1. tetragonal CuNi2W [I-4m2]: MACE-MPA-0 (machine-learned potential) bulk modulus 228 GPa
2. hexagonal Pd2Si3 [P63/mmc], [0001] axis strained by +2.4%, remaining dimensions unchanged: MVS density of states within about 0.2 eV of the Fermi energy 0.252 states/eV per atom
3. PtPd2Cu [Cmmm]: HSE cell volume per atom 14.3 Å3/atom
4. monoclinic ordered Cs0.5K0.5SbO2 [C2]: WC (remark: doubtful) reciprocal of the direction-averaged inverse hole effective mass 3.572 mₑ